Simulation summary

SiC [#216], Mg substituting for Si at the C core of the Lomer edge dislocation, Burgers vector 1/2⟨110⟩, line along ⟨110⟩, glide plane (001), core structure: 5/7 ring, one defect per 12.3 Å of line
functional: r2SCAN meta-GGA
remark: this method missed its lab check in Si; the crystal between the cell's cores is strongly sheared
segregation energy to the dislocation with EF at VBM + 0.34 eV, sign chosen so that positive means attraction: 2.26 eV
segregation energy to the dislocation with EF at VBM + 1.66 eV, sign chosen so that positive means attraction: 2.58 eV